First-principles data

Experiment gives the interface of Ge with MgO a conduction band offset of 3.48 eV (MgO's edge is the higher, from measured valence offset and band gaps 7.83 and 0.67 eV, XPS core-level). At the r2SCAN+rVV10 with HSE06 band edges level, B1 MgO(100)/cubic Ge(100) (remark: this method missed its lab check) shows a conduction offset (film less substrate) of 4.35 eV. Experiment gives the interface of ZnTe with CdSe a conduction band offset of 1.35 eV (ZnTe's edge is the higher, film). At the r2SCAN+rVV10 with HSE06 band edges level, cubic CdSe(100)/cubic ZnTe(100), lattice match 2 (remark: this method missed its lab check) shows a conduction offset (film less substrate) of -1.47 eV. At the r2SCAN+rVV10 level, cubic CdSe(110)/cubic InP(110) (remark: this method missed its lab check) shows a conduction offset (film less substrate) of -0.54 eV. At the HSE06 hybrid DFT level, F-43m CdSe(100) on F-43m AlSb(100), fit 2 (remark: this method missed its lab check) shows a conduction offset (film less substrate) of -1.07 eV. According to r2SCAN+rVV10 with HSE06 band edges, cubic InSb(110)/cubic CdTe(110) (remark: this method missed its lab check) has a conduction offset (film less substrate) of -0.47 eV. Experiment gives the interface of Si with GaP a conduction band offset of 0.33 eV (in size, (110) face, amorphous or crystalline Si on GaP(110), photoemission). At the r2SCAN+rVV10 with HSE06 band edges level, cubic GaP(110)/cubic Si(110) (remark: this method missed its lab check) shows a conduction offset (film less substrate) of 0.71 eV. According to r2SCAN+rVV10 with dielectric-dependent hybrid r2SCAN band edges, tetragonal CuInS2(110)/cubic AlAs(110) (remark: this method missed its lab check) has a conduction offset (film less substrate) of -0.95 eV. According to r2SCAN+rVV10 with HSE06 band edges, F-43m CdS(110) on F-43m CdSe(110) (remark: this method missed its lab check) has a conduction offset (film less substrate) of 0.13 eV.